First-principles data

formula; symmetry; theory; result; measured
wurtz-stannite CZGeSe; -; r2SCANh; calculated band gap 0.8 eV; Cu2ZnGeSe4 (phase not stated): band gap = 1.6 eV (direct)
Li2CdSiS2Se2; C2; DFT (PBEsol); "hole mass (harmonic mean over directions) 1.314 m_e; shear modulus (Hill average) 16.77 GPa; Young's modulus (Hill average) 44.38 GPa; Poisson's ratio (Hill average) 0.323; longitudinal speed of sound in a polycrystal 4.215 km/s"; -
trigonal Sr5PbSe6; P-31m; r2SCAN meta-GGA; "elastic constant C13 24.28 GPa; elastic constant C33 96.78 GPa; elastic constant C44 29.59 GPa; Poisson's ratio (Hill average) 0.253; longitudinal speed of sound in a polycrystal 4.015 km/s; transverse speed of sound in a polycrystal 2.310 km/s"; -
rhombohedral SbGaO3; R3m; vdW-DF3-opt1; hole mass (harmonic mean over directions) 1.464 m_e; -